## Mg4NSb2 [I4/mmm], cell parameters taken from Mg4Bi2N
DFT (r2SCAN) results
elastic constant C33: 87.68 GPa
elastic constant C44: 17.16 GPa
Poisson's ratio (Hill average): 0.313
longitudinal speed of sound in a polycrystal: 4.515 km/s
transverse speed of sound in a polycrystal: 2.356 km/s
elastic Debye temperature: 288.0 K

## Hf2SnSe6 [P-31m]
r2SCAN+D3(BJ) results
elastic constant C33: 31.62 GPa
elastic constant C44: 8.50 GPa
Poisson's ratio (Hill average): 0.246

## AlHfS2 [R-3m]
DFT (r2SCAN) results
elastic constant C33: 119.2 GPa
elastic constant C44: 23.81 GPa
Poisson's ratio (Hill average): 0.126
longitudinal speed of sound in a polycrystal: 3.982 km/s
transverse speed of sound in a polycrystal: 2.605 km/s
elastic Debye temperature: 308.8 K

## YScS [P4/nmm]
SG4 results
elastic constant C33: 163.9 GPa
elastic constant C44: 65.12 GPa
Poisson's ratio (Hill average): 0.222
longitudinal speed of sound in a polycrystal: 5.874 km/s
transverse speed of sound in a polycrystal: 3.511 km/s
elastic Debye temperature: 431.6 K

## Se2TaTe2Zr [P-3m1]
rVV10 results
elastic constant C33: 49.38 GPa
elastic constant C44: 14.93 GPa
Poisson's ratio (Hill average): 0.230

## C2In2VZr3 [P3m1]
DFT (r2SCAN) results
elastic constant C33: 241.3 GPa
elastic constant C44: 84.49 GPa
Poisson's ratio (Hill average): 0.217
longitudinal speed of sound in a polycrystal: 5.961 km/s
transverse speed of sound in a polycrystal: 3.584 km/s
elastic Debye temperature: 457.8 K

## CaCu [P6_3/mmc], cell parameters taken from SrCu
DFT (PBEsol) results
elastic constant C33: 10.49 GPa
elastic constant C44: 3.90 GPa
Poisson's ratio (Hill average): 0.207
longitudinal speed of sound in a polycrystal: 2.817 km/s
transverse speed of sound in a polycrystal: 1.712 km/s
elastic Debye temperature: 181.7 K

## Ag2PdY3 [P4/mmm]
DFT (r2SCAN) results
elastic constant C33: 115.7 GPa
elastic constant C44: 31.02 GPa
Poisson's ratio (Hill average): 0.322
longitudinal speed of sound in a polycrystal: 4.141 km/s
transverse speed of sound in a polycrystal: 2.120 km/s
elastic Debye temperature: 248.5 K

## LaO6Pb2Ta [R-3]
hybrid DFT (HSE06) results
elastic constant C33: 144.5 GPa
elastic constant C44: 51.90 GPa
Poisson's ratio (Hill average): 0.316
longitudinal speed of sound in a polycrystal: 4.099 km/s
transverse speed of sound in a polycrystal: 2.126 km/s
elastic Debye temperature: 283.8 K

## Au3CoSn4 [P-3m1]
DFT (r2SCAN) results
elastic constant C33: 163.6 GPa
elastic constant C44: 42.58 GPa
Poisson's ratio (Hill average): 0.350
longitudinal speed of sound in a polycrystal: 3.604 km/s
transverse speed of sound in a polycrystal: 1.730 km/s
elastic Debye temperature: 209.9 K

## Ga2Ti3 [P4/mbm]
DFT (LDA) results
elastic constant C33: 143.5 GPa
elastic constant C44: 114.4 GPa
Poisson's ratio (Hill average): 0.297
longitudinal speed of sound in a polycrystal: 6.089 km/s
transverse speed of sound in a polycrystal: 3.274 km/s
elastic Debye temperature: 437.2 K

## Sc4Sb2PSe [P4/mmm], on the lattice of Sc4As2PSe
hybrid DFT (HSE06) results
elastic constant C33: 307.0 GPa
elastic constant C44: 41.00 GPa
Poisson's ratio (Hill average): 0.277
longitudinal speed of sound in a polycrystal: 6.271 km/s
transverse speed of sound in a polycrystal: 3.481 km/s
elastic Debye temperature: 426.4 K